DFT results

EuNi₂Ge₂ in I4/mmm was studied in DFT (PBE), where its formation enthalpy equals -0.60 eV atom⁻¹.
Within r²SCAN+U, Mn₇SiO₁₆ in P2/c is found to have a formation enthalpy of -1.95 eV atom⁻¹.